When ordered Mg2Sn0.5Ge0.5 (R-3m) (T = 300 K) is calculated with DFT (r2SCAN), the phonon frequency below which 50% of the heat is carried for a grain size of 100 nm is 82 cm-1 and the phonon frequency below which 90% of the heat is carried for a grain size of 100 nm is 212 cm-1.

When Ag2Al2SeS3 (C2) is calculated with DFT (r2SCAN), the first moment of the normalized silver partial phonon density of states is 68 cm-1, the first moment of the normalized aluminum partial phonon density of states is 323 cm-1, the first moment of the normalized selenium partial phonon density of states is 154 cm-1 and the first moment of the normalized sulfur partial phonon density of states is 260 cm-1.

When NiSnO3 (R-3) is calculated with r²SCAN+U, the vibrational Helmholtz free energy at 50 K is 67 meV per atom, the vibrational Helmholtz free energy at 100 K is 66 meV per atom, the vibrational Helmholtz free energy at 200 K is 58 meV per atom, the vibrational Helmholtz free energy at 298 K is 43 meV per atom, the vibrational Helmholtz free energy at 600 K is -38 meV per atom and the vibrational Helmholtz free energy at 1000 K is -202 meV per atom.

When Tl2O (R-3m) is calculated with r²SCAN with spin–orbit coupling (remark: The undoped crystal's own electrons and holes change the coefficient by 10 μV/K or more up to 10¹⁸ per cm³ at 600 K and up to 10¹⁹ at 900 K, and the second set's often at heavier doping and lower temperature too. Those values, of which some even have their sign reversed, hang on the gap, and on giving electrons and holes the same relaxation time. r2SCAN usually makes a gap too narrow. HSE06 gives these bands a gap of 0.89 eV), the Seebeck coefficient along a at zero doping and T = 600 K is -355 μV/K, the Seebeck coefficient along a at zero doping and T = 900 K is -274 μV/K, the Seebeck tensor component Scc at 600 K without doping is 106 μV/K and the Seebeck tensor component Scc at 900 K without doping is 122 μV/K.

We ran HSE06 with spin–orbit coupling on hole carriers in AgCd2AlTe4 (I-42m) and found that its Seebeck coefficient (1e+18 cm⁻³ doping, 900 K) is 641 μV/K, its Seebeck coefficient (1e+19 cm⁻³ doping, 900 K) is 443 μV/K, its Seebeck coefficient (1e+20 cm⁻³ doping, 900 K) is 252 μV/K and its Seebeck coefficient (1e+21 cm⁻³ doping, 900 K) is 97 μV/K.

When holes in NaZr2(PO4)3 (R-3c) is calculated with HSE06 with spin–orbit coupling, the peak thermoelectric power factor per relaxation time at 300 K is 7.0 ×10¹⁰ W/(m K² s), the peak thermoelectric power factor per relaxation time at 600 K is 12 ×10¹⁰ W/(m K² s) and the peak thermoelectric power factor per relaxation time at 900 K is 13 ×10¹⁰ W/(m K² s).

We ran DFT (PBEsol) on Fe3Pt5 (Cmmm) and found that its intrinsic resistivity at 300 K is 36 μΩ cm.

We ran DFT (r2SCAN) on lanthanum pentaphosphide (P21/m) and found that its high-frequency dielectric constant is 11.2, its ionic contribution to the dielectric constant is 3.47, its refractive index n is 3.34, its Δn is 0.268, its sub-gap reflectivity R is 0.291 and its electronic contribution to the polarizability is 24.5 Å³ per formula unit.

We ran HSE06 with spin–orbit coupling on electrons in ThCN (C2/m) and found that its Seebeck coefficient (1e+18 cm⁻³ doping, 300 K) is -662 μV/K, its Seebeck coefficient (1e+19 cm⁻³ doping, 300 K) is -463 μV/K, its Seebeck coefficient (1e+20 cm⁻³ doping, 300 K) is -264 μV/K and its Seebeck coefficient (1e+21 cm⁻³ doping, 300 K) is -71 μV/K.

When Ca10(PO4)6Se (P-3) is calculated with DFT (r2SCAN), the εs is 14.

We ran r²SCAN+U on MnHfSb2O8 (Cmmm) (T = 300 K) and found that its median phonon mean free path for heat conduction is 68 nm, its median vg (heat carriers) is 3.3 km s⁻¹ and its thermal-conductivity-weighted median phonon lifetime is 20 ps.

When CsDyS2 (R-3m) (T = 300 K) is calculated with r²SCAN+rVV10, the cubic-to-harmonic force ratio in percent at classical thermal displacements is 20, the percentage share of four-phonon interactions in the scattering of heat-conducting phonons is 13 and the Wigner coherence term as a percentage of total κL is 2.